Calculated properties

[r²SCAN+rVV10 with HSE06 band edges] cubic yttrium oxide (110)/cubic cadmium selenide (110) stack: hole barrier from Y2O3 into CdSe = -1.21 eV, electron barrier from CdSe into Y2O3 = 3.07 eV
[HSE06] interfacial As occupying the Si site in the C54-TiSi2(311)/Si(111) contact, at a coverage of 1.3 × 10¹⁴ atoms cm⁻² (remark: an idealized interface; the same calculation in r2SCAN failed its lab check): change in electron barrier height upon doping = 0.01 eV